Task: estimate the PBEsol on HSE06 geometries result for Ga on Ge's site next to a vacancy of O in rutile GeO2 [P42/mnm] (charge 0, spin 1/2, about Cs symmetry, nucleus: Ge with 5 O at 1.79 to 1.85 Å, 3.63 Å from the atom with the most spin) (remark: this charge is never the stable one; the isotropic part lacks core polarization).
Answer: a_iso(⁷³Ge) -31.9 MHz and ⁷³Ge anisotropic hf coupling A_aniso (A∥ = A_iso + 2A_aniso) -1.20 MHz

Task: estimate the rev-vdW-DF2 result for the reaction RuO(EtCp)* → Ru(EtCp)* + O* on Ru(10-15) precovered with 11.8 O per nm² (1.35 nm² cell) (remark: this method missed its lab check on clean surfaces' barriers; the layer rearranges into a higher form than its reference, and a lower one may exist; the search may have missed a lower arrangement of the layer).
Answer: barrier height from the adsorbed reactant to the transition state 0.98 eV

Task: estimate the TASK on r²SCAN geometries result for AlAs (F-43m) with 6.25% of the As atoms replaced by C (1.4×10²¹ cm⁻³) (periodic array of neutral dopants, at the undoped r2SCAN lattice, no spin-orbit coupling) (remark: not checked against measurements).
Answer: band velocity renormalization v/v_undoped at the Fermi surface (corrected for Brillouin-zone folding) 1, unfolded spectral weight at the Fermi level 89 %, carbon admixture in the band at the Fermi energy 1.5 % and pre-doping band weight on the replaced atom at EF 5.2 %

Q: What does r²SCAN give for N on O's site next to Sr on Zr's site in monoclinic ZrO2 [P21/c] (charge -1, on the O site with 3 Zr at 2.05 to 2.16 Å, atom: N with 1 O at 1.53 Å, 3 Zr at 2.08 to 2.53 Å and 1 Sr at 2.68 Å, part of the defect)?
A: The ground-state Bader charge of N is -0.96 e.